Within GGA-PBEsol, a Cr-for-Mn substitution (site 2 of 2) in Ca2Mn3O8 [C2/m, #12] (site fraction 1/6) is found to have a lattice constant a of 10.96 Å, a lattice constant b of 5.860 Å, a lattice constant c of 4.906 Å, a mean distance from the doped site to its 6 nearest neighbours of 1.930 Å and a change in volume per atom of 0.354 %.